First-principles data

We ran harmonic transition-state theory on r2SCAN+rVV10//rev-vdW-DF2 on AlF<sub>3</sub>(a) → AlF<sub>2</sub>(a) + F(a) on the Mo(110) facet (remark: the same calculation in rev-vdW-DF2 missed its lab check on barriers) and found that its log10 of the forward rate constant in s⁻¹ (200 °C) is 7.4, its log10 of the forward rate constant in s⁻¹ (300 °C) is 8.4, its log10 of the forward rate constant in s⁻¹ (400 °C) is 9.1, its log10 of the backward rate constant in s⁻¹ (300 °C, per site at unit coverages) is 11.6 and its log10 of the reaction probability per collision from the gas (300 °C) is 0.0.
When Ni(CO)<sub>4</sub>* → Ni(CO)<sub>3</sub>* + CO* on Si-terminated NiSi<sub>2</sub>(111) is calculated with harmonic transition-state theory on RPBE//rev-vdW-DF2 (remark: the reactant is unbound in this method, so this means little), the log10 of the forward rate constant in s⁻¹ (200 °C) is 1.6, the log10 of the forward rate constant in s⁻¹ (300 °C) is 3.4 and the log10 of the forward rate constant in s⁻¹ (400 °C) is 4.6.
We ran harmonic transition-state theory on r2SCAN+rVV10//rev-vdW-DF2 on CH<sub>3</sub>NH* → CH<sub>2</sub>NH* + H* on Ni/Si-terminated NiSi(111) (remark: the same calculation in rev-vdW-DF2 missed its lab check on barriers; the barrier may be too low, as DFT didn't follow the whole path) and found that its log10 of the forward rate constant in s⁻¹ (200 °C) is 2.5, its log10 of the forward rate constant in s⁻¹ (300 °C) is 4.1, its log10 of the forward rate constant in s⁻¹ (400 °C) is 5.2 and its log10 of the backward rate constant in s⁻¹ (300 °C, per site at unit coverages) is 0.0.
We ran harmonic transition-state theory on optB88-vdW//rev-vdW-DF2 on the reaction SiH3N(CH3)2* → SiH2N(CH3)2* + H* on Ni-terminated δ-Ni2Si(100) (axes b < a < c) precovered with 1.3 iPr-amd per nm² (1.57 nm² cell, iPr-amd: N,N'-diisopropylacetamidinate) (remark: the same calculation in rev-vdW-DF2 missed its lab check on clean surfaces' barriers; the surface itself rearranges; the layer rearranges into a higher form than its reference, and a lower one may exist; may be too fast, as any rise to the separated fragments isn't counted) and found that its log10 of the forward rate constant in s⁻¹ (200 °C) is 8.7, its log10 of the forward rate constant in s⁻¹ (300 °C) is 9.3 and its log10 of the forward rate constant in s⁻¹ (400 °C) is 9.7.
We ran harmonic transition-state theory on r2SCAN+rVV10//rev-vdW-DF2 on *TaF5 + *AlCl2 → *TaF4 + *AlCl2F on Al-terminated Al3Ta(110) (remark: the same calculation in rev-vdW-DF2 missed its lab check on barriers) and found that its log10 of the forward rate constant in s⁻¹ (200 °C, per site at unit coverages) is 12.1, its log10 of the forward rate constant in s⁻¹ (300 °C, per site at unit coverages) is 12.2, its log10 of the forward rate constant in s⁻¹ (400 °C, per site at unit coverages) is 12.2 and its log10 of the backward rate constant in s⁻¹ (300 °C, per site at unit coverages) is 4.5.
We ran harmonic transition-state theory on rev-vdW-DF2 on the reaction RhCl(PF3)* → RhCl* + PF3* on Rh(111) precovered with 6.0 N per nm² (1.01 nm² cell) (remark: this method missed its lab check on clean surfaces' barriers; the layer has a lower arrangement that the search missed) and found that its log10 of the forward rate constant in s⁻¹ (200 °C) is 0.4, its log10 of the forward rate constant in s⁻¹ (300 °C) is 2.5 and its log10 of the forward rate constant in s⁻¹ (400 °C) is 4.0.
When the reaction MoO(OH)N* → MoO2N* + H* on Mo/N-terminated β-Mo2N(001) is calculated with harmonic transition-state theory on optB88-vdW//rev-vdW-DF2 (remark: the same calculation in rev-vdW-DF2 missed its lab check on barriers), the log10 of the forward rate constant in s⁻¹ (200 °C) is 0.5, the log10 of the forward rate constant in s⁻¹ (300 °C) is 2.5, the log10 of the forward rate constant in s⁻¹ (400 °C) is 3.9 and the log10 of the backward rate constant in s⁻¹ (300 °C, per site at unit coverages) is -1.2.
When the bond scission step SiHOC(CH<sub>3</sub>)(CHC(CH<sub>3</sub>)(O))* → SiOC(CH<sub>3</sub>)(CHC(CH<sub>3</sub>)(O))* + H* on the Ru/Si termination of CsCl-type RuSi(110) is calculated with harmonic transition-state theory on optB88-vdW//rev-vdW-DF2 (remark: the same calculation in rev-vdW-DF2 missed its lab check on barriers), the log10 of the forward rate constant in s⁻¹ (200 °C) is 4.7, the log10 of the forward rate constant in s⁻¹ (300 °C) is 6.4, the log10 of the forward rate constant in s⁻¹ (400 °C) is 7.6 and the log10 of the backward rate constant in s⁻¹ (300 °C, per site at unit coverages) is 7.5.
We ran harmonic transition-state theory on RPBE//rev-vdW-DF2 on CH<sub>3</sub>O* → CH<sub>3</sub>* + O* on the Si-terminated NbSi<sub>2</sub>(10-12) surface (remark: a structure isn't fully relaxed; the surface itself rearranges) and found that its log10 of the forward rate constant in s⁻¹ (200 °C) is -1.1, its log10 of the forward rate constant in s⁻¹ (300 °C) is 1.5 and its log10 of the forward rate constant in s⁻¹ (400 °C) is 3.3.
We ran harmonic transition-state theory on r2SCAN+rVV10//rev-vdW-DF2 on MoO<sub>2</sub>Cl* → MoO<sub>2</sub>* + Cl* on the Si-terminated Mo<sub>5</sub>Si<sub>3</sub>(110) surface (remark: the same calculation in rev-vdW-DF2 missed its lab check on barriers; the saddle is mainly another motion than the bond's breaking) and found that its log10 of the forward rate constant in s⁻¹ (200 °C) is 4.4, its log10 of the forward rate constant in s⁻¹ (300 °C) is 6.0, its log10 of the forward rate constant in s⁻¹ (400 °C) is 7.1 and its log10 of the backward rate constant in s⁻¹ (300 °C, per site at unit coverages) is 5.3.
When the step in which adsorbed Si<sub>3</sub>H<sub>8</sub> and adsorbed Cl react to give adsorbed SiH<sub>3</sub>SiH<sub>2</sub>SiH<sub>2</sub> and adsorbed HCl on Co/Si-terminated CoSi(100) is calculated with harmonic transition-state theory on rev-vdW-DF2 (remark: this method missed its lab check on barriers; an adsorbate has partly split), the log10 of the forward rate constant in s⁻¹ (200 °C, per site at unit coverages) is 1.6, the log10 of the forward rate constant in s⁻¹ (300 °C, per site at unit coverages) is 3.6, the log10 of the forward rate constant in s⁻¹ (400 °C, per site at unit coverages) is 5.0 and the log10 of the backward rate constant in s⁻¹ (300 °C, per site at unit coverages) is 8.4.
When AlH<sub>3</sub>Cl* → AlH<sub>3</sub>* + Cl* on Al/Rh-terminated RhAl(110) is calculated with harmonic transition-state theory on r2SCAN+rVV10//rev-vdW-DF2 (remark: the same calculation in rev-vdW-DF2 missed its lab check on barriers), the log10 of the forward rate constant in s⁻¹ (200 °C) is 7.6, the log10 of the forward rate constant in s⁻¹ (300 °C) is 8.6, the log10 of the forward rate constant in s⁻¹ (400 °C) is 9.2 and the log10 of the backward rate constant in s⁻¹ (300 °C, per site at unit coverages) is 9.1.
We ran harmonic transition-state theory on r2SCAN+rVV10//rev-vdW-DF2 on bond cleavage in Ta(CH<sub>3</sub>)<sub>2</sub>Cl* yielding Ta(CH<sub>3</sub>)<sub>2</sub>* + Cl* on ε-TaN(10-11) terminated by N atoms (remark: the same calculation in rev-vdW-DF2 missed its lab check on barriers) and found that its log10 of the forward rate constant in s⁻¹ (200 °C) is 11.0, its log10 of the forward rate constant in s⁻¹ (300 °C) is 11.4, its log10 of the forward rate constant in s⁻¹ (400 °C) is 11.7 and its log10 of the backward rate constant in s⁻¹ (300 °C, per site at unit coverages) is 6.6.
When the reaction cyclo[C(CH3)(SiCl2)CHCHCHCH]* → cyclo[C(CH3)(SiCl)CHCHCHCH]* + Cl* on Sc/Si-terminated ScSi(010) (axes c < a < b) is calculated with harmonic transition-state theory on rev-vdW-DF2 (remark: this method missed its lab check on barriers), the log10 of the forward rate constant in s⁻¹ (200 °C) is 10.2, the log10 of the forward rate constant in s⁻¹ (300 °C) is 10.8 and the log10 of the forward rate constant in s⁻¹ (400 °C) is 11.2.
We ran harmonic transition-state theory on r2SCAN+rVV10//rev-vdW-DF2 on HCOO(a) → CO<sub>2</sub>(a) + H(a) on the Cu(111) facet (remark: the same calculation in rev-vdW-DF2 missed its lab check on barriers) and found that its log10 of the forward rate constant in s⁻¹ (200 °C) is 2.7, its log10 of the forward rate constant in s⁻¹ (300 °C) is 4.6, its log10 of the forward rate constant in s⁻¹ (400 °C) is 6.0 and its log10 of the backward rate constant in s⁻¹ (300 °C, per site at unit coverages) is 5.0.
We ran harmonic transition-state theory on RPBE//rev-vdW-DF2 on the reaction TiCl4* + AlH2* → AlH2Cl* + TiCl3* on Al-terminated Al3Ti(110) and found that its log10 of the forward rate constant in s⁻¹ (200 °C, per site at unit coverages) is 9.5, its log10 of the forward rate constant in s⁻¹ (300 °C, per site at unit coverages) is 10.1, its log10 of the forward rate constant in s⁻¹ (400 °C, per site at unit coverages) is 10.6 and its log10 of the backward rate constant in s⁻¹ (300 °C, per site at unit coverages) is 8.7.